Task: estimate the PW91 result for a Sr-for-Y substitution in NbYO4 (P21) (1 in 4).
Answer: cell spin magnetic moment 0.978 μB and largest single-site spin moment (m_max) 0.217 μB

Q: What does r2SCAN give for the (110) surface plane of BSbO4 (I41/amd) (4.4 Å film)?
A: The surface energy σ is 1.33 J m⁻².

Q: What does PBEsol give for Al2RuCo (P4/mmm)?
A: The lattice constant a is 2.913 Å, the lattice constant c is 5.793 Å, the density is 7.226 g/cm3, the mean distance to the closest neighbouring atom is 2.505 Å and the shortest nearest-neighbor distance is 2.492 Å.

Task: estimate the MACE-MPA-0 (machine-learned potential) result for the (11-20) surface plane of Sn2GeSi (R3m) (8.5 Å film, hydrogen-capped).
Answer: surface energy γ relative to the bulk crystal and gas-phase H2 0.120 J m⁻²

Task: estimate the PBEsol result for the (100) surface of TaW (Cmmm) (9.6 Å film).
Answer: electron work function 4.12 eV

Q: What does PBEsol give for Na3PSe4 (P-421c)?
A: The me* is 0.50 m_e.

Q: What does PBE give for the (100) surface of MnP-type IrSi (Pnma) (11.1 Å film)?
A: The mean distance to the closest neighbouring atom is 2.393 Å, the separation of the film's two opposite outermost atomic planes is 10.03 Å and the shortest nearest-neighbor distance is 2.360 Å.

Task: estimate the PBEsol result for Pt3Pd3GeSi2 (Amm2).
Answer: formation energy from the elements -0.62 eV atom⁻¹

Q: What does PBEsol give for the (0001) surface plane of In3Ni2 (P-3m1) (21.1 Å film)?
A: The surface energy σ is 1.20 J m⁻².

Q: What does r2SCAN give for the (010) surface of HfTiMo2C4 (C2/m) (6.2 Å film)?
A: The electron work function is 3.88 eV.

Task: estimate the PBEsol result for Al8InScY2N12 (Cm).
Answer: me* 0.36 m_e

Task: estimate the PBEsol+D3 result for the (100) surface plane of AlGaN2 (Pmn21) (9.5 Å film) (remark: doubtful: it includes the strain energy of another functional's geometry).
Answer: surface energy σ 2.40 J m⁻²

Task: estimate the PBE result for the (311) surface plane of face-centered cubic Co (13.8 Å film).
Answer: electron work function 4.47 eV
Experimentally, Co (fcc, Fm-3m) has a work function of 5 eV.

Task: estimate the LDA result for the (11-20) surface plane of α-GaLiO2 (8.7 Å film).
Answer: VBM depth below vacuum 6.23 eV

Task: estimate the PET-OMAD-S+D3(BJ) (machine-learned potential) result for a P-for-As substitution (next to 2 Ga and 2 In) in GaIn2As3 (I-4m2) (1 in 15).
Answer: energy of substitution -0.09 eV

Q: What does PBE give for Rb substituting for Ba in Ba2NaOsO6 (Fm-3m) (1 in 8)?
A: The largest single-site spin moment (m_max) is 0.000 μB.

Task: estimate the SevenNet-l3i5 (machine-learned potential) result for TiHfSi2O8 (I-4m2).
Answer: formation energy from the elements -2.97 eV atom⁻¹

Task: estimate the PET-MAD-S 1.6+D3(BJ) (machine-learned potential) result for HgCd3S4 (Pm).
Answer: volume 25.2 Å³ per atom

Q: What does PBE give for ZnMgSe2 (P63mc)?
A: The static dielectric constant is 9.1.

Task: estimate the LDA result for Na2BrCl (P4/mmm).
Answer: computed band gap 4.26 eV

Q: What does r2SCAN+D3(BJ) give for a sheet of Sb2SSeTe (R3m) (3 layers) (remark: doubtful: the gap is so narrow that the bands may be crossed or inverted)?
A: The computed lowest direct bandgap is 0.041 eV.

Task: estimate the PBE result for a sheet of Al2TeSe.
Answer: lattice constant a 3.949 Å and thickness between the outermost atoms 5.020 Å

Q: What does PBEsol give for neutral Cu on the Ni site (site 1 of 3) in Al2Cu3Ni3 (P-4m2) (32-atom cell, from the pure elements)?
A: The formation enthalpy is 0.49 eV.

Q: What does LDA give for Cu3Au-type Pt3Zn?
A: The density of states within about 0.2 eV of the Fermi energy is 0.968 states/eV per atom and the Fermi-surface average of vF is 3.830 10⁵ m/s.